{"compound": "gas-phase dissociation SiF3(NHtBu)⁻ → SiF2(NHtBu) + F⁻", "method": "ωB97M-V//ωB97X-D3(BJ)", "remark": "not checked against measurements; the ion is at best metastable; a dipole-bound anion wouldn't show in this basis", "dissociation energy D_0 [eV]": 2.87}
{"compound": "1,3-cyclohexadiene on Ru(10-11)", "system": "1.59 nm² cell, chd: 1,3-cyclohexadiene", "method": "rev-vdW-DF2", "remark": "not checked against measurements; at best metastable in rev-vdW-DF2", "average adsorption energy per adsorbate at a coverage of 0.6 nm⁻² (negative if bound) [eV]": -2.77, "average adsorption energy per adsorbate at a coverage of 2.5 nm⁻² (negative if bound) [eV]": -2.68}
{"compound": "cleavage of one Al–I bond of Al(acac)I2* to yield Al(acac)I* and I* on the Al/Ni-terminated (110) surface of NiAl", "system": "acac: acetylacetonate", "method": "harmonic transition-state theory on RPBE//rev-vdW-DF2", "remark": "the reactant is unbound in this method, so this means little", "log₁₀ of the forward rate constant kf (s⁻¹) at 200 °C": 10.3, "log₁₀ of the forward rate constant kf (s⁻¹) at 300 °C": 10.7, "log₁₀ of the forward rate constant kf (s⁻¹) at 400 °C": 11.0}
{"compound": "Na interstitial in a-TiO2", "system": "charge q = +1, average of all cells", "method": "DD-PBE0 on r2SCAN geometries", "remark": "not checked against measurements; a learned potential made the glass", "overall barrier to travel 10 Å from the most stable position [eV]": 2.45}
{"compound": "gas-phase dissociation MoO2Cl(OiPr) → MoOCl(OiPr) + O", "method": "B2GP-PLYP-D3(BJ)//ωB97X-D3(BJ)", "remark": "not checked against measurements", "bond dissociation energy D_0 [eV]": 6.66}
{"compound": "the gas-phase dissociation TiCp2Me2⁺ → TiCp2Me⁺ + CH3", "method": "ωB97M-V//ωB97X-D3(BJ)", "remark": "not checked against measurements", "dissociation energy D_0 [eV]": 0.41}
{"compound": "Lu-doped monoclinic ZrO2 (P21/c) with Lu on 6.25% of cation sites and charge-compensating vacancies on 1.56% of O sites", "system": "in-plane cell vectors of the polar phase's (001) plane scaled by -2% biaxial strain, own orientation of lowest energy, one special quasi-random Zr30Lu2O63 cell", "method": "DFT-PBEsol", "remark": "not checked against measurements", "mean static relative permittivity at constant strain": 19.2, "static κ normal to the film at fixed strain, long axis out-of-plane, 2-fold axis in-plane": 16.4, "mean electronic dielectric constant": 5.26, "ε_min^S (static, smallest principal value)": 16.2, "intermediate principal static κ at fixed strain": 20.1, "ε_max^S (static, largest principal value)": 21.2}
{"compound": "surface-hydroxylated bixbyite In2O3(111) (3.4 × 10¹⁴ bridging OH/cm²) after HF uptake of 2.3 × 10¹⁴ cm⁻²", "system": "removal of one surface atom as InF3(g), 1.78 nm^2 surface supercell", "method": "r2SCAN+rVV10", "remark": "not checked against measurements; a rebuilt layer, which a real surface needn't reach; an upper bound", "lowest removal energy found among the sites, with any ligands supplied by the surface [eV]": 7.04}
{"compound": "isolated neutral In–Bi diatomic system", "system": "pair energy minus the sum of the isolated-atom energies, lowest state found", "method": "scalar-relativistic Hartree-Fock", "remark": "not checked against measurements; lacks spin-orbit coupling, which matters here", "energy relative to the separated atoms at R = 1.2 Å [eV]": 151.2, "energy relative to the separated atoms at R = 1.3 Å [eV]": 98.54, "energy relative to the separated atoms at R = 1.4 Å [eV]": 64.95, "energy relative to the separated atoms at R = 1.5 Å [eV]": 43.29, "energy relative to the separated atoms at R = 1.6 Å [eV]": 29.15, "energy relative to the separated atoms at R = 1.8 Å [eV]": 13.54}
{"compound": "wurtzite AlN with Zn on 12.5% of the cation sites and compensating vacancies on 4.17% of the N sites", "system": "no applied stress, one SQS realization with cell contents Al42Zn6N46, uniformly poled (one domain)", "method": "DFT (LDA)", "remark": "not checked against measurements", "elastic constant C11 [GPa]": 337, "elastic constant C12 [GPa]": 130, "elastic constant C13 [GPa]": 105, "elastic constant C33 [GPa]": 323, "elastic constant C44 [GPa]": 96}
{"compound": "monoclinic hafnium oxide", "space_group": "P2_1/c, No. 14", "system": "Au in an interstitial position, charge +1, atom: O with 1 Au at 2.07 Å and 3 Hf at 2.15 to 2.22 Å, 2.1 Å from the defect", "method": "r2SCAN ΔSCF", "remark": "such values missed their lab check", "ΔEB(O 1s) relative to the same site in the perfect lattice [eV]": 0.72, "O 1s BE shift referenced to the mean over O sites in the pristine host [eV]": 0.48, "initial-state term of ΔEB(O 1s) (defective minus perfect crystal, same site) [eV]": 1.24, "ΔEB(O 1s) due to final-state effects (vs. the same site in the pristine host) [eV]": -0.52}
{"compound": "amorphous Si3N4, surface groups: 4.3 NH2/nm² + 4.3 NH/nm²", "system": "reaction N-H* + Ru(tmm)(CO)3 → N-Ru(CO)3(tmm·H)* (Ru(tmm)(CO)3 = tricarbonyl(trimethylenemethane)ruthenium) at a full inhibitor layer of trichloro(propyl)silane (bound by Si(nPr)Cl3 + H* → SiC3H7Cl2* + HCl; 2.6 per nm²), simulation cell cross-section 1.16 nm²", "method": "HSE06-D3(BJ)//r2SCAN+rVV10", "remark": "not checked against measurements; its edge-sharing tetrahedra may be unusually reactive; one patch of a glass that a learned potential made; the slab has a lower form", "ΔE_rxn (separated reactants → adsorbed products) [eV]": 2.31}
{"compound": "gaseous Ir(OAc)2", "system": "name: bis(acetato)iridium", "method": "ωB97X-D3(BJ)", "stockholder (Hirshfeld) charge on Ir [e]": 0.23, "Hirshfeld charge on each acetato ligand [e]": -0.12, "Hirshfeld ρs(Ir)": 0.93, "Hirshfeld spin population on each acetato ligand": 0.04}
{"compound": "amorphous oxide with a metal composition of In:Ga:Zn = 1:1:4", "system": "Zn atom (bonded to 4 O; 2.51 Å from the defect) at an O vacancy holding one H (charge -1; as H on metal; the missing O was bonded to 4 Zn; nearest metals Zn at 1.5 Å, Zn at 1.7 Å, In at 2.1 Å, Zn at 2.7 Å and Zn at 3.3 Å)", "method": "HSE06 on r2SCAN geometries", "remark": "such values missed their lab check; a learned potential made the glass; it may ionize in a larger cell; metals trap two of the electrons, and in HSE06 such forms are almost never as stable as charge +1", "⁶⁷Zn quadrupole coupling constant (C_Q) [MHz]": 22.2}
{"compound": "Σ7 (21-30)[0001] symmetric tilt grain boundary in hcp Hf", "method": "PBEsol + SOC + Landauer transport", "remark": "the same calculation in r2SCAN missed its lab check", "resistance-area product [fΩ m²]": 2.79, "average reflection probability R [%]": 58.6, "Landauer–Büttiker conductance per unit area [×10¹⁵ S/m²]": 0.2096}
{"compound": "the reaction cyclo[CCCHCHCHCH]* → CCHCHCHCHC* on Si-terminated TiSi(210) (axes b < c < a)", "method": "optB88-vdW//rev-vdW-DF2", "remark": "not checked against measurements", "ΔrE for separately adsorbed species [eV]": -0.04}
{"compound": "the aqueous cleavage of the Sn-O bond of Sn(OH)3-OSn(OH)3 (a cluster model of SnO2) by HO2⁻ (keeping its O-O bond)", "system": "3 further explicit waters, etchant at 1 mol/L, a path on which the metal first binds the new group", "method": "r2SCAN-D4/SMD//B3LYP-D4", "remark": "this method missed its lab check; includes the metal's uptake of water; the metal may hold too few waters; forms with a further bridge, which can be much lower, were left out", "Gibbs energy ΔG of the post-reactive complex relative to the reactants at infinite separation (25 °C) [kJ mol⁻¹]": -105.6}
{"compound": "Lu-Nb co-doped m-Hf0.5Zr0.5O2 (P21/c), 12.5 cat% Lu and 12.5 cat% Nb", "system": "zero external stress, random alloy modelled by one Hf12Zr12Lu4Nb4O64 SQS", "method": "r2SCAN+rVV10", "mean static relative permittivity at constant strain": 19.9, "ε_min^S (static, smallest principal value)": 15.9, "intermediate principal static κ at fixed strain": 21.0, "ε_max^S (static, largest principal value)": 22.8}
{"compound": "wurtzite CoO(0001) with 5.7 bridging OH per nm² (a model of cobalt's native oxide)", "system": "bis(ethylcyclopentadienyl)ruthenium adsorbed on a full inhibitor layer of acetylacetone (enol) (bound by Hacac + OH* → C5H7O2* + H2O; 2.8 per nm²), 1.40 nm² cell, gas at 10 Pa", "method": "transition-state theory on HSE06-D3(BJ)//r2SCAN+rVV10", "remark": "not checked against measurements; with estimated vibrations", "log10 θ_mol,eq (fractional, non-reactive) at 250 °C": -8.0}
{"compound": "CHCHCHC adsorbed on Si-terminated t-MoSi2(112)", "method": "r2SCAN+rVV10//rev-vdW-DF2", "remark": "the same calculation in rev-vdW-DF2 missed its lab check", "E_form using CH4 gas and H2 gas as references [eV]": 4.85}
{"compound": "polar dissociation of an isolated MoO2S molecule to MoOS⁺ and O⁻ by electron impact", "method": "CCSD(T)//ωB97X-D3(BJ)", "remark": "not checked against measurements; some of this molecule's thresholds have a large triples correction; spin-contaminated", "0 K thermochemical limit for the reaction [eV]": 12.74}
{"compound": "reaction ZnCl2(g) + SiHCl3(g) → Zn(SiCl3)Cl(g) + HCl(g)", "method": "r2SCAN-D4//ωB97X-D3(BJ)", "remark": "not checked against measurements", "298 K activation enthalpy for the singlet channel measured from the separated-reactant asymptote [kJ mol⁻¹]": 176.2}
{"compound": "cyclo[C(CHCH3)CHCHCHCHCH]_ad + O_ad → cyclo[C(CHCH2)CHCHCHCHCH]_ad + OH_ad on the (111) surface of Mo", "method": "optB88-vdW//rev-vdW-DF2", "remark": "the same calculation in rev-vdW-DF2 missed its lab check", "activation energy relative to the separately adsorbed reactants [eV]": 0.83}
{"compound": "loss of one H atom from adsorbed AlH3Br to the surface, forming AlH2Br* and H*, on Al-terminated Al3Ta(110)", "method": "harmonic transition-state theory on RPBE//rev-vdW-DF2", "log₁₀ of the forward rate constant kf (s⁻¹) at 200 °C": 11.4, "log₁₀ of the forward rate constant kf (s⁻¹) at 300 °C": 11.7, "log₁₀ of the forward rate constant kf (s⁻¹) at 400 °C": 12.0, "base-10 logarithm of the per-site reverse rate constant in s⁻¹ at 300 °C and unit coverages": 12.1}